compound, space group, system, functional, remark, result
hexagonal IrGe, P63/mmc, -, WC, -, DOS within ~0.2 eV of EF 0.363 states/eV per atom; mean Fermi speed 8.206 10⁵ m/s
orthorhombic TaZr2TiN2, Amm2, -, DFT-HSE06, -, DOS within ~0.2 eV of EF 0.295 states/eV per atom
orthorhombic GaBi3Se2Te4, Imm2, -, DFT-PBEsol, -, DOS within ~0.2 eV of EF 0.572 states/eV per atom
tetragonal Cu2GeAs2, I-42d, at the lattice parameters of Cu2GeP2, DFT-HSE06, -, DOS within ~0.2 eV of EF 0.034 states/eV per atom
monoclinic Ba4PtAu, C2/m, -, r2SCAN+rVV10, -, DOS within ~0.2 eV of EF 0.694 states/eV per atom
trigonal Sn3S5Te, P3m1, -, r2SCAN+D3(BJ), -, DOS within ~0.2 eV of EF 0.164 states/eV per atom
anti-ReO3-type sodium nitride, -, -, WC, -, DOS within ~0.2 eV of EF 0.706 states/eV per atom; mean Fermi speed 1.260 10⁵ m/s; isotropic shear modulus μ (Hill approximation) 12.72 GPa; Young's modulus (Voigt–Reuss–Hill average) 32.58 GPa; elastic stiffness coefficient c11 61.21 GPa; elastic stiffness coefficient c12 6.53 GPa
trigonal Ca2YTe3, P-3m1, -, DFT-HSE06, -, DOS within ~0.2 eV of EF 0.250 states/eV per atom; isotropic shear modulus μ (Hill approximation) 28.58 GPa; Young's modulus (Voigt–Reuss–Hill average) 71.35 GPa; elastic stiffness coefficient c11 83.35 GPa; elastic stiffness coefficient c12 24.16 GPa; elastic stiffness coefficient c13 33.86 GPa
tetragonal RuPtPdNi5, P4/mmm, -, TM, -, DOS within ~0.2 eV of EF 1.541 states/eV per atom
orthorhombic CaAu5Si2, Immm, -, rev-vdW-DF2, -, DOS within ~0.2 eV of EF 0.314 states/eV per atom
monoclinic BePbPSb, Cc, -, DFT-r2SCAN, -, DOS within ~0.2 eV of EF 0.080 states/eV per atom; isotropic shear modulus μ (Hill approximation) 34.96 GPa; Young's modulus (Voigt–Reuss–Hill average) 86.98 GPa; νH 0.244; longitudinal acoustic velocity (polycrystalline average) 4.086 km/s; transverse wave speed cT in a polycrystalline solid 2.378 km/s
monoclinic Mo5Ni2, C2/m, under 9 GPa, HISS, -, DOS within ~0.2 eV of EF 0.482 states/eV per atom
tetragonal Zr5Te4, I4/m, "(001) plane strained biaxially by +1.6%, remaining dimensions unchanged", DFT-r2SCAN, -, DOS within ~0.2 eV of EF 0.629 states/eV per atom; elastic strain energy 6.512 meV/atom; ⟨σ∥⟩ (tension positive) 2.483 GPa
cubic SrNbO3, -, -, DFT-PBEsol, -, DOS within ~0.2 eV of EF 0.238 states/eV per atom
hexagonal MnSe (manganese selenide), P63/mmc, -, DFT (LDA), not the ground state, DOS within ~0.2 eV of EF 0.924 states/eV per atom; mean Fermi speed 2.724 10⁵ m/s; spin polarization near EF -46.49 %; maximum spin magnetic moment on a single atom 2.775 μB
1T-titanium ditelluride, -, "(11-20) plane strained biaxially by -3%, remaining dimensions unchanged", rVV10, -, DOS within ~0.2 eV of EF 0.508 states/eV per atom; mean Fermi speed 4.043 10⁵ m/s; elastic strain energy 15.18 meV/atom; ⟨σ∥⟩ (tension positive) -3.008 GPa
monoclinic Ca2Co2N3, C2/m, under 10 GPa, DFT-PBEsol, -, DOS within ~0.2 eV of EF 0.757 states/eV per atom; maximum spin magnetic moment on a single atom 0.000 μB; spin polarization near EF -4.01 %
rhombohedral Fe6Si, R-3m, under 7.5 GPa, OFR2, -, DOS within ~0.2 eV of EF 0.831 states/eV per atom; spin polarization near EF 27.19 %; maximum spin magnetic moment on a single atom 2.256 μB
tetragonal Pt8Al, I4/mmm, "-3% [001] uniaxial strain, lateral dimensions fixed", SCAN, -, DOS within ~0.2 eV of EF 0.809 states/eV per atom
Pu4SeS3, Pm-3m, +0.8% biaxial strain in the (001) plane, SCAN+rVV10, -, DOS within ~0.2 eV of EF 3.309 states/eV per atom; spin polarization near EF 93.89 %; maximum spin magnetic moment on a single atom 5.546 μB
tetragonal Sr2CoPd3Zn4, P-4m2, -, PBEsol+SOC, -, DOS within ~0.2 eV of EF 0.545 states/eV per atom; maximum spin magnetic moment on a single atom 0.521 μB; maximum on-site orbital magnetic moment (absolute value) 0.047 μB
cubic ordered PuAs0.75P0.25, Pm-3m, -, DFT-PBEsol, -, DOS within ~0.2 eV of EF 3.541 states/eV per atom; spin polarization near EF 97.40 %; maximum spin magnetic moment on a single atom 4.630 μB
orthorhombic W2Co3Ag3, Amm2, "[100], [001] shear strain component = +1.5%", DFT-r2SCAN, -, DOS within ~0.2 eV of EF 0.967 states/eV per atom; elastic strain energy 0.505 meV/atom; τ_shear 0.771 GPa
cubic ordered Si0.75Sn0.25, Fm-3m, -, DFT-r2SCAN, -, DOS within ~0.2 eV of EF 0.507 states/eV per atom; mean Fermi speed 13.60 10⁵ m/s